At the ωB97X-D3(BJ) level, the gas-phase reaction Si(CH3)3(NHSi(CH3)3) + Si(OH)(CH3)(OSiH3)2 → Si(CH3)(OSiH3)2(OSi(CH3)3) + Si(CH3)3(NH2) (second reactant: a molecular model of a silanol beside a methyl; surface modeled: a low-k organosilicate) shows an internuclear separation of the reacting Si–N bond in the first reactant of 1.73 angstrom, a Si-N Mayer BO (reacting bond, reactant 1) of 1.08, a first-reactant Hirshfeld net charge on the reacting Si of 0.42 e, a bond distance d(H–O) (reactant 2, reacting bond) of 0.96 angstrom and a Mayer bond order (MBO) of the reactive H–O bond in the second reactant of 0.93.
According to ωB97M-V//ωB97X-D3(BJ), dissociative electron ionisation of an isolated MnCl(CO)₂ molecule into Mn(CO)₂⁺, atomic chlorine and 2 outgoing electrons (remark: not checked against measurements) has a reaction threshold energy from thermochemistry at 0 K of 10.67 eV.
According to RPBE//r2SCAN+rVV10, the reaction O-H* + O-HfCl3* → (O)2HfCl2* + HCl (later ligand exchange; following O-H* + HfCl4 → O-HfCl3* + HCl; the grafted Hf is bonded to two O and one OH of the surface) on hydroxylated monoclinic HfO2(-111), with 2.3 terminal OH and 2.3 bridging OH per nm² (1.31 nm² cell) (remark: r2SCAN+rVV10 missed its lab check on barriers) has an activation energy of 1.27 eV, a reverse reaction barrier relative to the adsorbed product state of 0.01 eV and an effective energy barrier including the desorption step (largest climb from any state to any later state) of 1.27 eV.
According to LDA, polar orthorhombic ZrO₂ (space group Pca2_1) with 6.25% of the cations replaced by Lu and 6.25% by Ta (cell and ions relaxed to zero stress, single Zr₂₈Lu₂Ta₂O₆₄ SQS cell) (remark: not checked against measurements) has a mean electronic dielectric constant of 5.50.
According to r2SCAN-D4//ωB97X-D3(BJ), the gas-phase dissociative ionization e⁻ + C6H5Br → Ph⁺ + Br + 2 e⁻ (parent molecule: bromobenzene) has a reaction threshold energy from thermochemistry at 0 K of 11.62 eV.
According to r2SCAN + transition-state theory with r2SCAN vibrations, LaSi2 in I41/amd (0.2 at.% excess La) (remark: this method missed its lab check on diffusion in compounds; leaves out a mechanism that could be faster; a lower path may exist) has an E_a of Si net-transport diffusivity (not tracer) at 300 °C, ⊥ c of 0.60 eV, a lg(D_⊥c/(cm²/s)) of Si, net-transport non-tracer diffusivity, T = 100 °C of -12.2, a lg(D_⊥c/(cm²/s)) of Si, net-transport non-tracer diffusivity, T = 300 °C of -9.4, a lg(D_⊥c/(cm²/s)) of Si, net-transport non-tracer diffusivity, T = 400 °C of -8.6, a pre-exponential factor of the net-transport (non-tracer) diffusion coefficient of Si in the basal plane of 8e-05 cm²/s and an activation volume of the non-tracer, net-transport diffusivity of Si within the ab plane of -0.11 atomic volumes.
According to harmonic transition-state theory on RPBE//rev-vdW-DF2, cleavage of fluorine from surface-bound SiClF₃, with SiClF₂ and F both staying adsorbed, on NiSi₂(111) terminated by silicon (remark: the reactant is unbound in this method, so this means little) has a log10(k_1/s⁻¹), forward step, T = 200 °C of -1.2, a log10(k_1/s⁻¹), forward step, T = 300 °C of 1.0 and a log10(k_1/s⁻¹), forward step, T = 400 °C of 2.6.
At the r2SCAN ΔSCF level, a Cl-on-O substitution (ClO) in m-ZrO₂ (charge -1, on the O site with 3 Zr at 2.05 to 2.16 Å, atom: O with 4 Zr at 2.06 to 2.28 Å, 4.4 Å from the defect) (remark: such values missed their lab check; less sure, as charge may have moved towards the hole) shows a ΔE_B(O 1s) relative to the same site in the perfect lattice of 0.22 eV, an O 1s core-level binding energy shift relative to the average over O sites in the perfect crystal of 0.44 eV and a final-state contribution to the O 1s core-level shift relative to the same site in the perfect crystal of -0.05 eV.
At the rev-vdW-DF2 level, SiH₂F₂ adsorbed on Ni-terminated δ-Ni₂Si(100) (axes b < a < c) shows a shortest Si–Ni bond length between adsorbate and surface of 2.30 angstrom, a shortest H–Ni bond length between adsorbate and surface of 1.52 angstrom, a d_F–Si of the adsorbed species of 1.61 angstrom and a d_Si–H of the adsorbed species of 1.79 angstrom.
According to r²SCAN, an O atom (bonded to 3 In and 1 Zn at 2.05 to 2.28 Å) in amorphous In-Zn-O with In:Zn = 1:1 (sample 4, generated by quenching, no defect introduced) (remark: such values missed their lab check; a learned potential made the glass) has a ¹⁷O quadrupolar coupling constant C_Q of -1.37 MHz and an EFG asymmetry parameter η of 0.73.
According to a collision-limit estimate on r2SCAN-D4//PBE0-D3(BJ), the gas-phase reaction CuCp2 → CuCp + Cp (remark: not checked against measurements) has a log10 of an upper bound on the high-pressure rate constant in s⁻¹ at 200 °C of -8.3, a log10 of an upper bound on the high-pressure rate constant in s⁻¹ at 300 °C of -3.7 and a log10 of an upper bound on the high-pressure rate constant in s⁻¹ at 400 °C of -0.4.
According to ωB97M-V/SMD//B3LYP-D4, the cleavage of the Si–O bond by HF in water for the Si(OSiH₃)(OH)₂-OSiH₃ cluster model of SiO₂ (3 additional explicit H₂O, etchant at 1 mol L⁻¹, associative reaction path) (remark: this method missed its lab check) has an electronic energy of the reactant complex relative to the isolated reactants of -38.4 kJ/mol, a ΔE_el(separated reactants → TS1, Si–F formation + 2 H transfers) of -10.6 kJ/mol, an electronic energy of formation of the first intermediate (adduct) from the isolated reactants of -35.3 kJ/mol, an electronic energy of TS2 (H transfer) relative to the separated reactants of -23.0 kJ/mol, an electronic energy of the adduct intermediate IM2 with respect to the separated reactants of -29.4 kJ/mol and a ΔE(TS3, Si–O cleavage) relative to isolated reactants of -26.8 kJ/mol.
According to LDA on r2SCAN+rVV10 geometries, paired La_Hf and V_O at the 180° DW on (110) in o-Hf₀.₅Zr₀.₅O₂ (Pca2_1) (with the tetragonal pattern reversed and the polar layers in register, cations ordered in planes that alternate along c, charge +1, defect at (0, 0, 0) and (0.25, -0.25, 0.25) of the non-polar parent's cell, 3-fold O site, one defect per 74 Å² of wall, wall moving with oxygen crossing the cation plane) (remark: not checked against measurements; the defect changes its form as the wall passes; a layer can be half reversed, so the wall's places are only nominal; depends on the cell's width; a well on the path isn't counted; uncorrected for its images' field, which can attract the wall) has an overall energy barrier for the domain wall to pass the defect, easier direction of 1.229 eV and a highest overall energy barrier for domain-wall motion past the defect in the harder direction of 1.229 eV.
At the rev-vdW-DF2 level, a 4-atom Cu nanocluster on the (0001) face of 4H-SiC, with one hydrogen atom bound to each outermost silicon atom (minimum-energy configuration found, non-reacted with the surface) (remark: the same calculation in r2SCAN+rVV10 missed its lab check; rests on an intact structure that is metastable against reacting with the surface; the heaped form may be barely stable, or a saddle) shows a binding energy per atom relative to isolated adatoms (positive = bound) of 1.30 eV, a binding energy of one atom to the rest of the adsorbed cluster, relative to an isolated adatom (positive if bound) of 1.87 eV, an E_form per atom (vs. bulk metal) of 1.79 eV, a binding energy per atom relative to free atoms (positive = bound) of 1.81 eV and an energy required to break up into separate 2- and 2-atom clusters on the surface of 1.30 eV.
At the PBEsol level, interstitial C at the (10 9̄ 1̄ 7)/(5 1̄1 6 7) asymmetric grain boundary (22°) of hcp Ru (site no. 63 of 101 in order of increasing energy from a machine-learning potential, 0.84 solutes per nm²) (remark: not checked against measurements) shows a segregation energy relative to the most stable bulk Ru site (negative = bound) of -0.43 eV.
According to LDA, polar orthorhombic ZrO₂ (space group 29) with a cation-site Sn fraction of 12.5% (zero stress, single Zr₂₈Sn₄O₆₄ SQS, lowest-energy unconstrained switching path found, 32 f.u. reversed) (remark: not checked against measurements; the saddle is unconfirmed) has an energy barrier for polarization reversal of 26.9 meV per formula unit.